Simulation summary

According to DFT (PBEsol), wurtzite GaN with Ca on 18.8% of the cation sites and compensating vacancies on 6.25% of the N sites (stress-free, Ga₃₉Ca₉N₄₅ SQS supercell, one configuration) (remark: the same calculation in r2SCAN+rVV10 missed its lab check; the gap is narrow, which makes responses unsure) has a high-frequency relative permittivity ε∞ perpendicular to c of 6.87 and an ion-clamped dielectric constant parallel to c of 6.98.

According to hybrid DFT (HSE06), calcium- and niobium-codoped wurtzite GaN, with 8.33% and 4.17% of cation sites occupied, respectively (stress-free, Ga₄₂Ca₄Nb₂N₄₈ SQS supercell, one configuration) (remark: the same calculation in r2SCAN+rVV10 missed its lab check) has a high-frequency relative permittivity ε∞ perpendicular to c of 5.28 and an ion-clamped dielectric constant parallel to c of 5.41.